Simulation summary

When Si solute atom at the [1$\bar{1}$0]-axis Σ3 symmetric tilt CSL boundary on the (111) plane of bcc Mo (0.69 nm² per solute atom) is calculated with RPBE (remark: only its sign in r2SCAN was checked against measurements), the ΔW$_{sep}$ per solute atom (Rice-Wang), solute at the most stable site of either fracture surface, negative for embrittlement is -0.25 eV.